We ran r2SCAN on VNiP2 [Pnma] and found that its ρλ product along the least favorable axis is 32.1 ×10⁻¹⁶ Ω m².

We ran r2SCAN on α-ZrSb2 and found that its ρλ product along the least favorable axis is 134 ×10⁻¹⁶ Ω m².

We ran r2SCAN on Ba2MgGa3Al4 [P-4m2] and found that its ρλ product along the least favorable axis is 122 ×10⁻¹⁶ Ω m².

When La6In5Ge [Cmmm] is calculated with r2SCAN, the ρλ product along the least favorable axis is 32.1 ×10⁻¹⁶ Ω m².

We ran r2SCAN on Cu4Ag3 [C2/m] and found that its ρλ product along the least favorable axis is 9.26 ×10⁻¹⁶ Ω m².

We ran r2SCAN on Ag2AuSnS4 [I-42m] and found that its ρλ product along the least favorable axis is 28.9 ×10⁻¹⁶ Ω m².

We ran r2SCAN on Y4GeS3 [R-3m] and found that its ρλ product along the least favorable axis is 45.6 ×10⁻¹⁶ Ω m².

We ran r2SCAN on Cu3Ag [R-3m] and found that its ρλ product along the least favorable axis is 9.45 ×10⁻¹⁶ Ω m².

When BaRuInGa2 [P4/mmm] is calculated with r2SCAN, the ρλ product along the least favorable axis is 39.5 ×10⁻¹⁶ Ω m².

When BaCa [Pmma] is calculated with r2SCAN, the ρλ product along the least favorable axis is 112 ×10⁻¹⁶ Ω m² and the transport spin polarisation is 56 %.

We ran r2SCAN on La4SnCSb [Cmcm] and found that its ρλ product along the least favorable axis is 73.8 ×10⁻¹⁶ Ω m² and its transport spin polarisation is 8 %.

When Sr5Ag2Au [I4/mcm] is calculated with r2SCAN, the ρλ product along the least favorable axis is 36.1 ×10⁻¹⁶ Ω m².

We ran r2SCAN+U on Mn3Fe(PO4)6 [R3] and found that its ρλ product along the least favorable axis is 135 ×10⁻¹⁶ Ω m² and its transport spin polarisation is 100 %.

When TaNi2P [Pnma] is calculated with r2SCAN, the ρλ product along the least favorable axis is 62.8 ×10⁻¹⁶ Ω m².

When Sr2Ag4Zn3In [P-4m2] is calculated with r2SCAN, the ρλ product along the least favorable axis is 21.2 ×10⁻¹⁶ Ω m².

We ran r2SCAN on Sc3IrGa3Ge2 [P-62m] and found that its ρλ product along the least favorable axis is 35.5 ×10⁻¹⁶ Ω m².

We ran r2SCAN on TaRh4In3 [P4/mmm] and found that its ρλ product along the least favorable axis is 14.8 ×10⁻¹⁶ Ω m².

When MoNi9Zn2 [P4/mmm] is calculated with r2SCAN, the ρλ product along the least favorable axis is 157 ×10⁻¹⁶ Ω m².

When Ca2Cu4ZnSi3 [P-4m2] is calculated with r2SCAN, the ρλ product along the least favorable axis is 14.8 ×10⁻¹⁶ Ω m².

We ran r2SCAN on Ba2Pt4GeAs3 [P-4m2] and found that its ρλ product along the least favorable axis is 43.5 ×10⁻¹⁶ Ω m².

When Pd5TlAs [P4/mmm] is calculated with r2SCAN, the ρλ product along the least favorable axis is 40.0 ×10⁻¹⁶ Ω m².

When Mg8Pd2Zn [C2/m] is calculated with r2SCAN, the ρλ product along the least favorable axis is 18.7 ×10⁻¹⁶ Ω m².

When ordered Hf2Te2.5S0.5 [C2/m] is calculated with r2SCAN+rVV10, the ρλ product along the least favorable axis is 311 ×10⁻¹⁶ Ω m².

When Y3Mg3RhCuAl [P-6] is calculated with r2SCAN, the ρλ product along the least favorable axis is 27.1 ×10⁻¹⁶ Ω m².

When In6Bi [R-3] is calculated with r2SCAN, the ρλ product along the least favorable axis is 10.1 ×10⁻¹⁶ Ω m².

We ran r2SCAN+U on Ba4PuRu3O12 [R-3m] and found that its ρλ product along the least favorable axis is 417 ×10⁻¹⁶ Ω m² and its transport spin polarisation is 100 %.

When SbAs [R3m] is calculated with r2SCAN+rVV10, the ρλ product along the least favorable axis is 86.3 ×10⁻¹⁶ Ω m².

We ran r2SCAN on SrPtAl4 [Cmcm] and found that its ρλ product along the least favorable axis is 34.6 ×10⁻¹⁶ Ω m².

We ran r2SCAN on NbAu [P4/mmm] and found that its ρλ product along the least favorable axis is 13.0 ×10⁻¹⁶ Ω m².

When Ni2Sn2Sb [P21/m] is calculated with r2SCAN, the ρλ product along the least favorable axis is 21.0 ×10⁻¹⁶ Ω m².

When Pd7GeAs2 [I4/mmm] is calculated with r2SCAN, the ρλ product along the least favorable axis is 21.4 ×10⁻¹⁶ Ω m².

We ran r2SCAN on TiFeSi [Pnma] and found that its ρλ product along the least favorable axis is 52.6 ×10⁻¹⁶ Ω m² and its transport spin polarisation is -37 %.